Ti substituting for Al at the Σ5 (310)[001] symmetric tilt grain boundary in IrAl with the CsCl structure (most stable site, one solute atom per 0.85 nm²) was studied in r²SCAN, where its r_min(Ti–Ir) measured from the solute equals 2.70 Å, its r_min(Ti–Al) measured from the solute equals 3.00 Å, its Bader charge of solute Ti equals 1.63 e and its V_Vor(Ti solute) equals 16.0 Å³.

sigma-5 (210)[001] symmetric tilt grain boundary in fcc Ir with Ti impurity (most stable site, one solute atom per 0.83 nm²) was studied in r²SCAN, where its r_min(Ti–Ir) measured from the solute equals 2.58 Å, its Bader charge of solute Ti equals 1.62 e and its V_Vor(Ti solute) equals 14.2 Å³.